Simulation summary

Compound & Symmetry & Case & Functional & Remark & Result \\
\hline
I adlayer on the Al-terminated Ni$_2$Al$_3$(10$\bar{1}$1) surface & - & supercell area of 1.21 nm² & rev-vdW-DF2 & - & work function (3.3 per nm²) 4.57 eV; mean Bader charge per adsorbate (3.3 per nm²) -0.71 e; work function (4.1 per nm²) 4.66 eV; mean Bader charge per adsorbate (4.1 per nm²) -0.69 e; work function (5.0 per nm²) 4.70 eV; mean Bader charge per adsorbate (5.0 per nm²) -0.68 e \\
initially bare Ir(111), after adsorbing 1.3 Br per nm² & - & 0.76 nm² cell & RPBE//r²SCAN+rVV10 & r2SCAN+rVV10 missed its lab check on level shifts & work function 4.92 eV; change in work function from the unmodified surface -0.44 eV \\
molybdenum (110) surface with adsorbed N(CH$_3$)$_2$ & - & supercell area of 1.12 nm² & rev-vdW-DF2 & the surface itself rearranges; a forced packing, past saturation & work function (7.1 per nm²) 2.89 eV; mean Bader charge per adsorbate (7.1 per nm²) -0.55 e \\
Al & Fm$\bar{3}$m, no. 225 & unsupported 0.92-nm-thick nanosheet with (111) faces, made, 4 monolayers & RPBE on rescaled r²SCAN geometries & this method missed its lab check on elements' work functions & work function 3.98 eV \\
NiSi & Pnma, no. 62 & unsupported 0.67-nm-thick nanosheet with (010) faces, made, thickness: 4 atomic layers, adsorbate: N (ordered, top side only), coverage: 3.5 atoms/nm² & r2SCAN & this method missed its lab check on elements' work functions & work function (mean of the top and bottom faces) 4.77 eV \\
ruthenium (0001) surface with adsorbed SiCl & - & supercell area of 1.02 nm² & rev-vdW-DF2 & - & work function (1.0 per nm²) 5.41 eV; mean Bader charge per adsorbate (1.0 per nm²) 0.38 e; work function (3.9 per nm²) 5.31 eV; mean Bader charge per adsorbate (3.9 per nm²) 0.44 e; work function (5.9 per nm²) 5.21 eV; mean Bader charge per adsorbate (5.9 per nm²) 0.45 e \\
O adsorbed on clean Cu(100), coverage 11.8 nm⁻² & - & 1.01 nm² supercell & r²SCAN+rVV10 & a rebuilt layer, which a real surface needn't reach; this method missed its lab check on level shifts & work function 5.10 eV; change in work function from the unmodified surface 0.50 eV \\
bare Ag(111) & - & 0.86 nm² cell & rev-vdW-DF2//r²SCAN+rVV10 & - & work function 4.74 eV \\